Computed values

1. Ra2MgSb2 (Ibam), K substituting for Ra, 1 in 12: DFT-HSE06 theoretical widest gap near the Fermi level 1.368 eV, theoretical gap between filled and empty levels 0.000 eV
2. theta-Al2O3 (C2/m), silver-for-aluminum substitution (6-fold site), site fraction 1/12: DFT-HSE06 theoretical widest gap near the Fermi level 3.514 eV, theoretical gap between filled and empty levels 2.224 eV, net spin moment of the cell 2 μB, largest spin moment on one atom 0.796 μB [experimental value: undoped Al2O3 (θ, C2/m): band gap 7.4 eV]